Simulation summary

Formula, Space group, Case, Method, Remark, Result
"silanol-terminated SiO2 (α-cristobalite, (101) face) with 4.9 single ≡Si–OH sites per nm²", -, "C atom (in C6H15HfN2; bonded to 3 H and N; one of 2 alike) of the adsorbed product of the step O-Hf(NEtMe)3* → O-Hf(NEtMe)(NMeCHMe)* + HNEtMe (earlier: Hf(NEtMe)4 binds at O-H and loses NEtMe as HNEtMe), coverage 0.61 per nm²", r2SCAN ΔSCF on r2SCAN+rVV10 geometries, not checked against measurements; the product may have lower forms, C 1s BE shift with respect to C attached to 3 H and one N in gas-phase tetrakis(ethylmethylamino)hafnium -0.23 eV; initial-state C 1s CLS (ref. C bound to 3 H and N in TEMAH gas) 0.12 eV; final-state contribution to the C 1s core-level shift relative to C bonded to 3 H and N in gas-phase Hf(NEtMe)4 -0.35 eV
InGaZnO4, No. 10, "Ga-site vanadium, with its cations ordered, net spin 0 μB at charge +2 and 1 μB at charge +1", HSE, "such barriers missed their lab check, and real ones can be far lower", "classical barrier to electron trapping by the defect in charge state +2, from configuration-coordinate curves 0.01 eV; nonradiative electron capture barrier in the Marcus approximation, charge state +2 before capture 0.02 eV; classical barrier to hole trapping by the defect in charge state +1, from configuration-coordinate curves 0.05 eV; Marcus barrier for valence-band hole capture by the +1 charge state 0.03 eV"
EI fragmentation HOCO + e⁻ → [OH]⁺ + CO + 2e⁻ (gas phase), -, parent molecule: hydroxyformyl radical, PBE0-D3(BJ)//ωB97X-D3(BJ), not checked against measurements, thermochemical reaction threshold ΔE(0 K) 14.34 eV
amorphous In-Zn oxide (In:Zn = 2:1), -, "O atom (bonded to 4 In; 3.82 Å from the defect) at an O vacancy (charge +2; the missing O was bonded to 3 In; nearest metals In at 2.2 Å, In at 2.2 Å, In at 2.8 Å, In at 3.3 Å and In at 3.6 Å)", LAK on r2SCAN geometries, such values missed their lab check; a learned potential made the glass; includes a lasting rearrangement of the glass, ¹⁷O quadrupolar coupling constant C_Q 2.66 MHz
"structurally rearranged, initially clean (001) face of monoclinic HfO2 with 2.8 oxygen atoms per square nanometer each replaced by 2 Br", -, "removal of one surface atom as HfBr4(g), 1.05 nm² cell", HSE06//r2SCAN+rVV10, "not checked against measurements; a rebuilt layer, which a real surface needn't reach; an upper bound", "ΔE_removal at the most favorable site found, with any ligands drawn from the surface 3.21 eV"
gas-phase dissociative electron attachment e⁻ + GaMe2(dmp) → GaMe2 + dmp⁻, -, dmp: 3-dimethylaminopropyl, r2SCAN-D4//ωB97X-D3(BJ), not checked against measurements, thermochemical reaction threshold ΔE(0 K) 3.70 eV
"SiIN(CH3)2_ad → SiN(CH3)2_ad + I_ad on TiSi2(021) (C49 phase, Si termination, axes b > c > a)", -, -, r2SCAN+rVV10//rev-vdW-DF2, not checked against measurements, ΔE_rxn (species adsorbed separately) -0.68 eV
SiO2-on-Si3N4 structure, -, N atom (bonded to 3 Si at 1.71 to 1.74 Å; 4.6 Å from the defect's centre; 1.8 Å into the amorphous Si3N4 from the interface) at an O vacancy (charge 0; 1.4 Å into the amorphous SiO2 from the interface) in a stack, HSE06 ΔSCF, atoms' shifts narrowly missed their lab check; one small model of the interface; atoms move off their sites, defect-induced shift in the N 1s binding energy of the same atom -0.21 eV